Calculations on Mg5Zn2O7 (space group C2/m) with revPBE (remark: doubtful: it includes the strain energy of another functional's geometry) yield a ΔE$_{f}$ of -2.14 eV/atom.
With LAK, we obtain for SnPbSi$_{2}$Ge$_{4}$ (space group Fmm2, #42) (remark: doubtful: it includes the strain energy of another functional's geometry) a ΔE$_{f}$ of 0.20 eV/atom.
Calculations on Co2TiSnO6 (space group R3) with PBEsol yield a ΔE$_{f}$ of -1.68 eV/atom.
With MACE-MPA-0 (machine-learned potential), we obtain for Al4TaNb3O16 (space group Immm) a ΔE$_{f}$ of -2.91 eV/atom.
Calculations on TiMoC$_{2}$ (space group R$\bar{3}$m, #166) with SevenNet-0 (machine-learned potential) yield a ΔE$_{f}$ of -0.55 eV/atom.
With PBE, we obtain for Ge$_{3}$N$_{4}$ (space group I$\bar{4}$3d, #220) a ΔE$_{f}$ of 0.03 eV/atom. In experiments on Ge3N4 (phase not stated), the formation enthalpy is -15.1 kcal/mol, or -0.0935 eV/atom (298 K).
With LDA, we obtain for a sheet of Y2BNBr2 (space group Cm) (1 layer) (remark: doubtful: it includes the strain energy of another functional's geometry) a ΔE$_{f}$ of -1.60 eV/atom.
With rev-vdW-DF2, we obtain for ordered W$_{0.75}$Mo$_{0.25}$S$_{1.25}$Te$_{0.5}$Se$_{0.25}$ (space group Pm, #6) a ΔE$_{f}$ of -0.69 eV/atom.
With PBEsol, we obtain for ThRhGa (space group P$\bar{6}$2m, #189) a ΔE$_{f}$ of -0.90 eV/atom.
Calculations on ordered Ba$_{0.5}$Ca$_{0.5}$RuO$_{3}$ (space group Fm$\bar{3}$m, #225) with PW91 yield a ΔE$_{f}$ of -1.80 eV/atom.
With rev-vdW-DF2, we obtain for a nanosheet of ordered Sn$_{0.5}$Ge$_{0.5}$S$_{0.5}$Se$_{0.5}$ (space group P2$_{1}$/m, #11) (1 layer) a ΔE$_{f}$ of -0.36 eV/atom.
With LDA, we obtain for Sn$_{3}$ZnO$_{4}$ (space group Pmm2, #25) (remark: doubtful: it includes the strain energy of another functional's geometry) a ΔE$_{f}$ of -1.43 eV/atom.
With PET-MAD-S 1.6 (machine-learned potential), we obtain for SrH$_{2}$ (space group Fm$\bar{3}$m, #225) a ΔE$_{f}$ of -0.65 eV/atom. As measured, SrH2 (Pnma) has a formation enthalpy of -176.6 kJ/mol (combustion or solution calorimetry).
Calculations on rhombohedral LaAlO$_{3}$ with PBEsol yield a ΔE$_{f}$ of -3.40 eV/atom. Experimentally, LaAlO3 (R-3c) has a formation enthalpy of -3588 kJ/mol for La2Al2O6 (298 K).
With r2SCAN+D4, we obtain for In$_{9}$Ga$_{3}$Se$_{6}$Te$_{5}$S (space group P31m, #157) (remark: doubtful: it includes the strain energy of another functional's geometry) a ΔE$_{f}$ of -0.53 eV/atom.
With PBEsol, we obtain for Ti2N2O (space group Cc) a ΔE$_{f}$ of -1.99 eV/atom.
With SCAN, we obtain for Si2SnGe (space group P21/m) (remark: doubtful: it includes the strain energy of another functional's geometry) a ΔE$_{f}$ of 0.13 eV/atom.
With revPBE, we obtain for ZrSnO$_{4}$ (space group I4$_{1}$/amd, #141) (remark: doubtful: it includes the strain energy of another functional's geometry) a ΔE$_{f}$ of -2.15 eV/atom.
With LDA, we obtain for CrWCN (space group Pmm2, #25) (remark: doubtful: it includes the strain energy of another functional's geometry) a ΔE$_{f}$ of -0.47 eV/atom.
Calculations on GaB$_{5}$As$_{6}$ (space group Cm, #8) with MACE-MPA-0 (machine-learned potential) yield a ΔE$_{f}$ of 0.05 eV/atom.
Calculations on Cd3Se2Te (space group P3m1) with LDA (remark: doubtful: it includes the strain energy of another functional's geometry) yield a ΔE$_{f}$ of -0.46 eV/atom.
Calculations on cubic CsPbCl$_{3}$ with PBE (remark: doubtful: it includes the strain energy of another functional's geometry) yield a ΔE$_{f}$ of -1.57 eV/atom.
Calculations on ordered CsSn$_{0.5}$Ge$_{0.5}$Br$_{2}$Cl (space group Pmmm, #47) with PBE+D3 yield a ΔE$_{f}$ of -1.47 eV/atom.
Calculations on YSc$_{2}$N$_{3}$ (space group Immm, #71) with LDA yield a ΔE$_{f}$ of -2.27 eV/atom.
Calculations on a nanosheet of ordered In$_{0.5}$Ga$_{0.5}$Se$_{0.5}$Te$_{0.5}$ (space group Cm, #8) (1 layer) with PBE+D3(BJ) yield a ΔE$_{f}$ of -0.30 eV/atom.
Calculations on a sheet of ZrSn3S8 (space group C2/m) (1 layer) with LDA (remark: doubtful: it includes the strain energy of another functional's geometry) yield a ΔE$_{f}$ of -0.73 eV/atom.
Calculations on NaLiSe (space group F$\bar{4}$3m, #216) with PBE yield a ΔE$_{f}$ of -1.11 eV/atom.
Calculations on IrTe$_{2}$ (space group C2/m, #12) with PBE yield a ΔE$_{f}$ of -0.29 eV/atom.
Calculations on Pb$_{2}$ZrNbO$_{6}$ (space group Fm$\bar{3}$m, #225) with r²SCAN yield a ΔE$_{f}$ of -2.45 eV/atom.
With r²SCAN, we obtain for rock-salt TiN (space group Fm-3m) a ΔE$_{f}$ of -1.95 eV/atom. Measurements on TiN (Fm-3m) find a formation enthalpy of -338.1 kJ/mol (cubic, 298 K).
With LDA, we obtain for wurtzite CdS (space group P63mc) a ΔE$_{f}$ of -0.69 eV/atom. Experimentally, it has a formation enthalpy of -161.9 kJ/mol (single crystal, 298 K).
Calculations on PdGe (space group P2$_{1}$3, #198) with r²SCAN (remark: doubtful: it includes the strain energy of another functional's geometry) yield a ΔE$_{f}$ of -0.26 eV/atom.